Calculated properties

We ran DFT-PBE on trigonal NaKGe₇ (space group P3m1) (remark: doubtful) and found that its DOS near EF (about ±0.2 eV) is 0.305 states/eV per atom.
When the (101) surface of LuBa2Cu3O6 (space group P4/mmm) (10.9 Å film) is calculated with DFT-PBEsol, the DOS near EF (about ±0.2 eV) is 0.367 states/eV per atom.
We ran DFT-PBEsol on orthorhombic ZrHfSi₂(100) surface (space group Pmn2₁) (5.6 Å film) and found that its DOS near EF (about ±0.2 eV) is 0.408 states/eV per atom.
We ran DFT-PBE on Rb2SbCl6 (space group Fm-3m) and found that its DOS near EF (about ±0.2 eV) is 0.360 states/eV per atom.
When the (001) surface of Al (space group Fm-3m) (16.1 Å film) is calculated with DFT-PBE (remark: doubtful: the k-mesh, or the interpolation on it, may be too coarse), the DOS near EF (about ±0.2 eV) is 0.348 states/eV per atom.
When orthorhombic VTiSi₄(110) surface (space group F222) (4.1 Å film) is calculated with DFT-PBE, the DOS near EF (about ±0.2 eV) is 0.669 states/eV per atom.
When orthorhombic Ta₃Ge₄Si₂(001) surface (space group C222) (13.3 Å film) is calculated with DFT-PBE, the DOS near EF (about ±0.2 eV) is 0.650 states/eV per atom.
We ran DFT-PBEsol on rutile osmium dioxide(100) surface (11.2 Å film) and found that its DOS near EF (about ±0.2 eV) is 0.512 states/eV per atom.
We ran PBE+D3(BJ) on tetragonal In₄CuAg(100) surface (space group I422) (13.7 Å film) and found that its DOS near EF (about ±0.2 eV) is 0.446 states/eV per atom.
When η2-CuAl is calculated with DFT-PBEsol, the DOS near EF (about ±0.2 eV) is 0.202 states/eV per atom.
When hexagonal SnMn₃ (space group P6₃/mmc) is calculated with DFT-PBE (remark: doubtful), the DOS near EF (about ±0.2 eV) is 0.865 states/eV per atom and the spin polarization around the Fermi energy is 8.22 %.
When the (101) surface of AlIn (space group P4/mmm) (12.9 Å film) is calculated with DFT-PBE, the DOS near EF (about ±0.2 eV) is 0.467 states/eV per atom.
When rhombohedral titanium ditelluride (TiTe₂) (space group R3m) is calculated with DFT (LDA) (remark: doubtful), the DOS near EF (about ±0.2 eV) is 0.600 states/eV per atom.
When RhGe (space group Pnma) is calculated with DFT-PBEsol, the DOS near EF (about ±0.2 eV) is 0.493 states/eV per atom.
When the (111) facet of cubic silver (Ag) (space group Fm3̄m) (16.4 Å film) is calculated with DFT-PBE, the DOS near EF (about ±0.2 eV) is 0.282 states/eV per atom.
We ran DFT (LDA) on the (110) surface of IrNi2Cu (space group Pmmm) (6.4 Å film) and found that its DOS near EF (about ±0.2 eV) is 1.706 states/eV per atom, its spin polarization around the Fermi energy is -17.21 % and its largest local spin magnetic moment μ_spin is 0.468 μB.
We ran DFT-r2SCAN on the (0001) surface of Ga (space group R-3m) (12.3 Å film) and found that its DOS near EF (about ±0.2 eV) is 0.428 states/eV per atom.
When the (110) facet of white tin (tin) (4.2 Å film) is calculated with LDA (VWN) (remark: doubtful), the DOS near EF (about ±0.2 eV) is 0.576 states/eV per atom.
We ran DFT-PBE on rocksalt hafnium carbide(110) surface (4.9 Å film) and found that its DOS near EF (about ±0.2 eV) is 0.470 states/eV per atom.
When B11 CuTi(110) surface (8.8 Å film) is calculated with DFT-PBEsol, the DOS near EF (about ±0.2 eV) is 0.798 states/eV per atom.
We ran DFT (LDA) on hexagonal Al₃Ag(112̄0) surface (space group P6̄m2) (10.1 Å film) and found that its DOS near EF (about ±0.2 eV) is 0.440 states/eV per atom.
When rocksalt scandium phosphide(001) surface (10.6 Å film) is calculated with DFT-PBE, the DOS near EF (about ±0.2 eV) is 0.134 states/eV per atom.
We ran DFT-PBE on rutile vanadium dioxide(100) surface (11.5 Å film) and found that its DOS near EF (about ±0.2 eV) is 0.462 states/eV per atom, its spin polarization around the Fermi energy is 96.57 % and its largest local spin magnetic moment μ_spin is 0.949 μB.
We ran rev-vdW-DF2 on orthorhombic GaTiSb(100) surface (space group Fdd2) (5.3 Å film) and found that its DOS near EF (about ±0.2 eV) is 0.779 states/eV per atom.